monoclinic Ta2Se3(10-1)/fluorite-type NiSi2(111) / r²SCAN+rVV10 / separation work: 0.61 J m⁻² / minimum atom–atom distance between film and substrate: 2.59 angstrom / Φ(film) − Φ(substrate): -0.01 eV
interface of Al0.875Ga0.125As0.8125Sb0.1875 with Hg0.4375Mg0.5625S0.75Se0.25 on a (110) InP substrate / HSE06 with spin–orbit coupling (remark: this method failed a lab check: barrier for electrons) / conduction band offset Ec(second layer) − Ec(first layer): -0.990 eV
Au on BAs(110) / DFT (r2SCAN) / energy per unit interface area: 1.22 J m⁻²
cubic FeCo(110)/rhombohedral Bi2Se3(0001) / r²SCAN+rVV10 with HSE06 band edges (remark: this method failed a lab check: a barrier's change between two metals on one substrate) / p-type Schottky barrier: 0.68 eV
bilayer with PbFI on top of MoTe2 / r²SCAN+rVV10 with HSE06 band edges / conduction band offset Ec(top layer) − Ec(bottom layer): -0.522 eV
B2 YAg(100)/spinel ZnCr2O4(100) / r²SCAN+rVV10 / minimum atom–atom distance between film and substrate: 2.11 angstrom / interfacial dipole: -1.88 eV
a-Al0.9Ti0.1O0.94N0.4/GaSb gate stack / r²SCAN with hybrid band edges (remark: a learned potential made the glass; this method failed its lab check) / electron injection barrier: 2.139 eV / hole injection barrier: 2.726 eV
Fm-3m Ir(110) on Pmc21 InGaN2(100) [wurtzite (11-20)] / r²SCAN+rVV10 / minimum atom–atom distance between film and substrate: 1.94 angstrom / interfacial dipole: 0.96 eV
As-for-Ge/Si substitution at the C49-phase TiSi2(010)/Si0.5Ge0.5(001) interface, 1.62×10¹⁴ per cm² / DFT (r2SCAN) (remark: an idealized interface; this method failed its lab check) / ΔΦBn (doped − undoped): 0.09 eV
Fm-3m Al(110) on Pm-3m Ca3SnO(110) / r²SCAN+rVV10 / minimum atom–atom distance between film and substrate: 2.65 angstrom / interfacial dipole: 1.89 eV
interface of β-(Al0.25Ga0.75)2O3 with β-Al0.25In0.25Ga1.5O3 on a (010) β-Ga2O3 substrate / a dielectric-dependent hybrid with spin–orbit coupling (remark: this method failed a lab check: barrier for holes) / valence band offset Ev(first layer) − Ev(second layer): 0.045 eV
Ag(111) in contact with Al-terminated Ti2AlC(0001) / r²SCAN+rVV10 / ideal work of separation (W_sep): 2.36 J m⁻² / work of adhesion (limited to the metal's work of cohesion): 2.36 J m⁻² / Young contact angle θY: 25 ° / interfacial spacing d: 2.21 angstrom
SnSe on BiBrTe / r²SCAN+rVV10 / Eb: 17.05 meV/Å^2 / vdW gap width: 3.435 angstrom / interfacial dipole: 0.016 eV
orthorhombic InGaN2(010) [wurtzite (10-10)] grown on orthorhombic AlInN2(010) [wurtzite (10-10)] / r²SCAN+rVV10 with HSE06 band edges / valence band offset Ev(film) − Ev(substrate): 0.36 eV / conduction band offset Ec(film) − Ec(substrate): -0.56 eV
HfN/InGaP2(110) / r²SCAN with HSE06 band edges (remark: this method failed a lab check: a barrier's change between two contacts on one III–V crystal; this method failed a lab check: a barrier's change between two nitrides or other such compounds on Si or Ge) / n-type Schottky barrier: 0.79 eV / p-type Schottky barrier: 0.94 eV
cubic LaRu2(111)/hexagonal MoS2(0001) / r²SCAN+rVV10 (remark: this method failed a lab check: work of separation) / separation work: 1.33 J m⁻²